BiSbSe2Te (space group R3m), 2D slab, 1L by r2SCAN+D3(BJ) → electron band mass 0.12 m₀
ZnSiO3 (space group R3c) by DFT-PBEsol → electron band mass 0.32 m₀
Ca6As3BrCl2 (space group P31m) by DFT-PBEsol → electron band mass 0.30 m₀
Al5P2As3 (space group Imm2) by PBE+D4 (remark: doubtful) → electron band mass 0.34 m₀